First-principles data

M-phase (P21/c) HfO2 (001) film with 6 layers of metal ions and vacuum on both sides, 2x1 cell, bare film, Mg-doped at 1 Hf sites with 1 O vacancy, cell area 53 Å², dopants in the 2nd cation layer by one-shot HSE06 on r²SCAN+rVV10 orbitals and geometries (remark: not checked against measurements; the k-mesh can miss a band edge) -> ionisation energy at the face closer to the dopants 8.73 eV, IE (face away from the dopants) 8.19 eV, dopant-side electron affinity 3.34 eV, electron affinity of the far surface 2.79 eV, theoretical band gap Eg (counting any surface states) 5.40 eV
a free-standing (100) film of 6 cation layers cut from antipolar orthorhombic (Pbca) Hf0.5Zr0.5O2, indexed on a 10.0 × 5.2 × 5.1 Å cell, Hf and Zr in alternate planes, with 2 × (O added as a peroxide) on each face per 27 Å² cell by HSE06 on r²SCAN+rVV10 geometries (remark: not checked against measurements; the k-mesh can miss a band edge) -> ionisation potential averaged over the two faces 8.82 eV, mean of the top- and bottom-surface EAs 4.63 eV, theoretical band gap Eg (counting any surface states) 4.18 eV
a free-standing (101) film of 6 cation layers cut from tetragonal (P42/nmc) Hf0.5Zr0.5O2, indexed on a 3.6 × 3.6 × 5.2 Å cell, Hf and Zr in alternate planes, 1×2 cell, bare, doped with 2 La for Hf and 1 O vacancy per 90 Å² cell, dopants in the outermost cation layer at the face with the lower vacuum level before doping by one-shot HSE06 on r²SCAN+rVV10 orbitals and geometries (remark: not checked against measurements; the k-mesh can miss a band edge) -> IE on the side of the slab with the higher vacuum level before doping 8.02 eV, ionisation energy at the face with the lower vacuum level before doping 7.31 eV, electron affinity of the surface that had the higher vacuum level before doping 2.18 eV, χ at the face whose vacuum level was lower before doping 1.48 eV, theoretical band gap Eg (counting any surface states) 5.84 eV
a free-standing (100) film of 6 cation layers cut from cubic (fluorite, Fm-3m) CeO2, with 1 × (3 O replaced by 2 N) on each face per 29 Å² cell by HSE06 on r²SCAN+rVV10 geometries (remark: this method missed its lab check; the k-mesh can miss a band edge) -> IE from the bulk valence band edge (two-face mean) 6.21 eV
slab model of the orthorhombic Pca21 ZrO2 (100) surface (free-standing, 6 cation layers), polar axis c, bare 1×2 supercell (51 Å²), 2 Nd_Zr and 1 V_O in the middle layers by one-shot HSE06 on r²SCAN+rVV10 orbitals and geometries (remark: not checked against measurements; the doped film is only metastable; the k-mesh can miss a band edge; 4f levels left out) -> ionisation energy on the higher-vacuum-level side 8.34 eV, ionisation energy on the lower-vacuum-level side 7.92 eV, electron affinity Eea of the termination with the higher vacuum energy 3.55 eV, electron affinity Eea of the termination with the lower vacuum energy 3.13 eV, theoretical band gap Eg (counting any surface states) 4.79 eV
freestanding HfO2 membrane with (101) faces and 6 cation layers, derived from the tetragonal P42/nmc polymorph, indexed on a 3.6 × 3.6 × 5.2 Å cell, with 2 H2O taken up on each face, doped with 2 Al for Hf and 1 O vacancy per 45 Å² cell, dopants in the outermost cation layer at the face with the lower vacuum level before doping by r²SCAN+rVV10 (remark: not checked against measurements; includes the doped film's leaving its phase; sensitive to the arrangement of H; the k-mesh can miss a band edge) -> IE on the side of the slab with the higher vacuum level before doping 6.92 eV, ionisation energy at the face with the lower vacuum level before doping 4.95 eV, electron affinity of the surface that had the higher vacuum level before doping 3.47 eV, χ at the face whose vacuum level was lower before doping 1.49 eV, theoretical band gap Eg (counting any surface states) 3.46 eV
a free-standing (011) film of 10 cation layers cut from polar orthorhombic (Pca21) ZrO2, polar axis c, bare by r²SCAN+rVV10 (remark: the same calculation in HSE06 missed its lab check; it may have no barrier to the lower form; only metastable; the k-mesh can miss a band edge) -> ionisation energy from the bulk band edge (polarisation's positive face) 5.44 eV, ionisation energy from the bulk band edge (polarisation's negative face) 7.37 eV
isolated slab with 6 metal-atom layers built from bulk non-polar Pbcn HfO2 in the (100) orientation, orientation referred to a 4.9 Å × 5.7 Å × 5.2 Å cell, in-plane strain εxx = εyy = -3%, uncovered faces by HSE06 on r²SCAN+rVV10 geometries (remark: not checked against measurements; it may have no barrier to the lower form; only metastable; the k-mesh can miss a band edge) -> ionisation energy on the higher-vacuum-level side 7.89 eV, ionisation energy on the lower-vacuum-level side 7.64 eV, electron affinity Eea of the termination with the higher vacuum energy 3.00 eV, electron affinity Eea of the termination with the lower vacuum energy 2.75 eV
slab model of the orthorhombic Pca21 ZrO2 (100) surface (free-standing, 6 cation layers), spontaneous polarization along c, 1×2 cell, bare surfaces, co-doped with 1 Ta (on Zr) and 1 N (on O) per 51 Å², dopants in the outermost cation plane by r²SCAN+rVV10 (remark: not checked against measurements; the k-mesh can miss a band edge) -> ionisation energy at the face closer to the dopants 7.24 eV, IE (face away from the dopants) 7.51 eV, dopant-side electron affinity 3.50 eV, electron affinity of the far surface 3.77 eV, theoretical band gap Eg (counting any surface states) 3.74 eV
M-phase (P21/c) ZrO2 (-111) film with 6 layers of metal ions and vacuum on both sides, no adsorbates, 1 Sn_Zr per 44 Å² supercell, dopants in the outermost cation plane by r²SCAN+rVV10 (remark: not checked against measurements; the k-mesh can miss a band edge) -> ionisation energy at the face closer to the dopants 6.91 eV, IE (face away from the dopants) 6.85 eV, dopant-side electron affinity 3.27 eV, electron affinity of the far surface 3.21 eV, theoretical band gap Eg (counting any surface states) 3.64 eV
free-standing (001) slab of antipolar orthorhombic (Pbca) Hf0.5Zr0.5O2 with 6 cation layers, indexed on a 10.0 × 5.2 × 5.1 Å cell, Hf and Zr in alternate planes, bare, doped with 1 Si for Hf per 53 Å² cell, dopants in the outermost cation layer by r²SCAN+rVV10 (remark: not checked against measurements; the k-mesh can miss a band edge) -> ionisation energy at the face closer to the dopants 7.22 eV, IE (face away from the dopants) 7.06 eV, dopant-side electron affinity 3.25 eV, electron affinity of the far surface 3.08 eV, theoretical band gap Eg (counting any surface states) 3.98 eV
M-phase (P21/c) HfO2 (-111) film with 6 layers of metal ions and vacuum on both sides, with 2 H2O taken up on each face, doped with 1 Ti for Hf per 44 Å² cell, dopants in the second cation layer by r²SCAN+rVV10 (remark: not checked against measurements; sensitive to the arrangement of H; the k-mesh can miss a band edge) -> ionisation energy at the face closer to the dopants 6.64 eV, IE (face away from the dopants) 6.43 eV, dopant-side electron affinity 3.26 eV, electron affinity of the far surface 3.05 eV, theoretical band gap Eg (counting any surface states) 3.38 eV